{"compound": "InAlO3", "space_group": "R3c", "method": "SevenNet-l3i5 (machine-learned potential)", "bulk modulus B [GPa]": 167}
{"compound": "orthorhombic ordered Ta0.5Nb0.5N", "space_group": "Imm2", "system": "on the lattice of TaWN2", "method": "r2SCAN", "average distance from each atom to its closest neighbor [Å]": 2.207, "mean bond length between the Nb site and its 6 nearest neighbours [Å]": 2.211}
{"compound": "rhombohedral ordered CaSe0.5Te0.5", "space_group": "R3m", "method": "LDA", "formation energy [eV/atom]": -1.60}
{"compound": "KCuH3", "space_group": "Pm-3m", "system": "on the lattice of KCrH3", "method": "PBEsol", "average distance from each atom to its closest neighbor [Å]": 2.082, "mean bond length between the Cu site and its 6 nearest neighbours [Å]": 1.923}
{"compound": "orthorhombic ordered Si0.5Ge0.5NF", "space_group": "Cmmm", "system": "at 6 GPa", "method": "PBE+D3(BJ)", "mean atomic volume [Å3/atom]": 9.7}
{"compound": "hexagonal Ni2In", "space_group": "P63/mmc", "method": "PBEsol", "remark": "doubtful", "near-Fermi-level density of states (DOS, window half-width ≈ 0.2 eV) [states/eV per atom]": 0.657}
{"compound": "cubic ordered Si0.375Ge0.625", "space_group": "P-43m", "system": "-0.5% biaxial strain in the (001) plane", "method": "CHGNet 0.3.0 (machine-learned potential)", "remark": "without LO-TO splitting", "highest phonon wavenumber at q = 0 (without LO–TO splitting) [1/cm]": 228}
{"compound": "ZrPtS2Se2", "system": "sheet, +4.5% uniaxial strain along a shortest lattice vector", "method": "WC", "remark": "doubtful", "electron affinity [eV]": 5.32}
{"compound": "rhombohedral ordered Ge0.75Si0.25", "space_group": "R-3m", "method": "PBE", "remark": "doubtful: the gap is so narrow that the bands may be inverted", "average electron effective mass [m_0]": 0.13}
{"compound": "AlB3N3P", "space_group": "Imm2", "system": "at 4.5 GPa", "method": "GFN1-xTB (tight binding)", "mean atomic volume [Å3/atom]": 10.2}
{"compound": "tetragonal Ba2ZrSnO6", "space_group": "P4/mmm", "method": "PBEsol", "formation energy [eV/atom]": -2.87}
{"compound": "trigonal In2AlSb2As", "space_group": "P3m1", "method": "LDA", "formation energy [eV/atom]": -0.17}
{"compound": "tetragonal ordered W0.875Mo0.125", "space_group": "P-4m2", "system": "+1.6% uniaxial strain along [001]", "method": "r2SCAN", "near-Fermi-level density of states (DOS, window half-width ≈ 0.2 eV) [states/eV per atom]": 0.297}
{"compound": "trigonal ordered In0.5Ga0.5Sb", "space_group": "P3m1", "method": "LDA", "remark": "doubtful", "modulus of rigidity (Hill average) [GPa]": 25.87, "Hill Young's modulus EH [GPa]": 66.14, "second-order elastic constant C11 [GPa]": 85.31, "second-order elastic constant C12 [GPa]": 34.18, "second-order elastic constant C13 [GPa]": 25.87, "second-order elastic constant C33 [GPa]": 105.4}
{"compound": "rhombohedral YIn3O6", "space_group": "R3", "system": "on the lattice of BiIn3O6", "method": "PBEsol", "average distance from each atom to its closest neighbor [Å]": 2.169, "mean bond length between the Y site and its 6 nearest neighbours [Å]": 2.293}
{"compound": "Ni", "method": "PBEsol", "net magnetization [μB per atom]": 0.66, "experimental value": "saturation moment per atom = 0.6 μB (bulk)"}